Computed values

Within MACE-MPA-0 (machine-learned potential), RuCu$_4$Al$_7$ (No. 47) is found to have a V/N of 16.2 Å3/atom. NbWV2O8 (P2/m) was studied in PBE, where its V/N equals 11.0 Å3/atom. CdHgZn$_6$S$_8$ (No. 156) was studied in Stillinger-Weber (force field), where its lowest q = 0 optical phonon frequency ν$_{opt}$ (minus sign if imaginary) equals 27.70 1/cm. Within PBE, NbTi$_3$Si$_4$ (No. 47) is found to have a V/N of 15.0 Å3/atom.